Computed values

formula	symmetry	case	functional	volume [Å³ per atom]
Si7C	C2/m	+1.5% biaxial strain in the (001) plane	GGA-PBEsol	17.5